{"compound": "Al2 La1 Si1 Sn1", "space_group": "P3m1", "method": "LDA", "ΔH_f [eV atom⁻¹]": -0.4}
{"compound": "Sc2NiAl8", "space_group": "P4/mmm", "method": "HSE06", "ΔH_f [eV atom⁻¹]": -0.5}
{"compound": "Al1 Cu4 Hf1", "space_group": "F-43m", "method": "MACE-MPA-0 (machine-learned potential)", "ΔH_f [eV atom⁻¹]": -0.2}
{"compound": "scheelite ScVO4", "method": "r2SCAN+D3(BJ)", "ΔH_f [eV atom⁻¹]": -3.1}
{"compound": "Cd1 Mg1 Se3 Zn1", "space_group": "R3m", "method": "SevenNet-l3i5+D3(BJ) (machine-learned potential)", "ΔH_f [eV atom⁻¹]": -0.8}
{"compound": "Au1 Mg1 P1", "space_group": "P4/nmm", "method": "r2SCAN", "ΔH_f [eV atom⁻¹]": -0.3}
{"compound": "Hf2TaCN2", "space_group": "I4/mmm", "method": "PET-OMAD-S (machine-learned potential)", "ΔH_f [eV atom⁻¹]": -1.5}
{"compound": "Nb1 O8 Si2 Y1", "space_group": "I-4", "method": "vdW-DF-C09", "remark": "doubtful: it includes the strain energy of another functional's geometry", "ΔH_f [eV atom⁻¹]": -3.1}